DFT results

SevenNet-l3i5 (machine-learned potential) predicts that a neutral Nb vacancy (site 1 of 2) in TaNb3O8 (Cmmm) (24-atom cell, from the pure elements) has a formation energy of 1.40 eV.
PBE+D3 predicts that the (11-20) surface of ZnSnN2 (P-6m2) (3.6 Å film) (remark: doubtful: it includes the strain energy of another functional's geometry) has a surface formation energy of 1.14 J/m².
PBE+D3 gives a two-dimensional (2D) nanosheet of BiSb5Se6Te3 an electron affinity (EA) of 4.77 eV.
PBE+D4 gives the (11-20) Al5P2As3 surface (R3m, No. 160) (4.0 Å thick film) an ionisation energy of 5.77 eV.
GGA-PBEsol gives a neutral N vacancy (site 1 of 6) in GaAlN2 (Cm) (36-atom cell) a theoretical maximum gap around the Fermi energy of 1.992 eV and a theoretical gap between the highest occupied and lowest unoccupied levels of 0.000 eV.
LDA predicts that the (0001) WMo3 surface (R-3m, No. 166) (3.7 Å thick film) has an electronic density of states near the Fermi level (within about 0.2 eV) of 1.416 states/eV per atom.
LDA predicts that Co2AgCu (P1, No. 1) has a net spin moment of 0.75 μB per atom.
HSE06@PBE gives the (010) face of ZrGeO4 (zirconium orthogermanate) (Cmmm, No. 65) (16.7 Å thick film) a theoretical minimum direct band gap of 2.887 eV.
GGA-PBE predicts that Ti4Fe5CoGa2 (Amm2, No. 38) (remark: doubtful) has a theoretical density of 6.979 g/cm^3, an average nearest-neighbour interatomic distance of 2.499 angstrom, a lattice parameter a of 7.887 angstrom, a unit cell dimension b of 4.832 angstrom, a c lattice constant of 8.355 angstrom and an average distance d_avg from Fe to the 12 nearest atoms of 2.623 angstrom.
GGA-PBEsol gives the (010) surface of TaWSi4 (Cmmm) (8.0 Å film) a surface formation energy of 2.43 J/m².
GGA-PBE predicts that substitutional Li on the Mg site (site 2 of 2) in Mg4ZrN4 (P-43m, No. 215) (substitution level 1/16) has a substitution energy E_sub of 0.08 eV.
LDA gives a neutral vacant Cd site in a sheet of Cd2HgCl6 (27-atom supercell) an electron affinity (EA) of 7.82 eV.
PW91 predicts that substitutional Hf on the In site (site 1 of 2) in InGaP2 (Cm, No. 8) (11.1% Hf-doped) (remark: doubtful: the moment doesn't fit the electron count, so bands are partly filled on this k-mesh) has a net magnetic moment of the simulation cell (spin only) of 0.751 Bohr magnetons and a max. atomic spin moment ms of 0.260 Bohr magnetons.
r²SCAN gives LiI (Fm-3m) a highest zone-center phonon frequency of the computed cell of 143.5 1/cm.
r²SCAN gives the (001) Ta2WSi6 surface (C222, No. 21) (19.6 Å thick film) an electronic density of states near the Fermi level (within about 0.2 eV) of 0.459 states/eV per atom.
GGA-PBE predicts that the (110) CdSiBi2 surface (I-42d, No. 122) (11.5 Å thick film) has an electron affinity (EA) of 3.94 eV.
PBE+D3(BJ) predicts that a neutral Te-on-Pt antisite defect (next to 5 Se and 1 Te) in Pt3TeSe5 (Cm, No. 8) (27-atom supercell) has an electronic density of states near the Fermi level (within about 0.4 eV) of 0.326 states/eV per atom.
GGA-PBEsol predicts that Zn substituting for Ga in Ag2Ga2TeSe3 (Fmm2) (1 in 8) has a substitution energy E_sub of 0.12 eV.
optB86b-vdW gives the (010) W3GeSi5 surface (Fmm2, No. 42) (6.8 Å thick film) an electronic density of states near the Fermi level (within about 0.2 eV) of 0.703 states/eV per atom.
PET-OMAD-S (machine-learned potential) gives the (11-20) WSiC2 surface (P3m1, No. 156) (4.6 Å thick film) a surface formation energy of 2.12 J/m².
GGA-PBE gives substitutional Sn on the Ge site in PdNiGeSi (Pmm2, No. 25) (12.5% Sn-doped) an electronic density of states near the Fermi level (within about 0.4 eV) of 0.303 states/eV per atom.
r²SCAN predicts that TiTaAlC (P-3m1, No. 164) has a ΔEf of -0.73 eV/atom.
GGA-PBE predicts that the (010) Ca2AgGa surface (Amm2, No. 38) (6.1 Å thick film) (remark: doubtful: it includes the strain energy of another functional's geometry) has a surface formation energy of 0.82 J/m².
r²SCAN predicts that substitutional Sb on the Te site (site 1 of 2) in Mg2Cd2SeTe3 (C2, No. 5) (8.33% Sb-doped) (remark: doubtful) has a net magnetic moment of the simulation cell (spin only) of 0.333 Bohr magnetons and a max. atomic spin moment ms of 0.085 Bohr magnetons.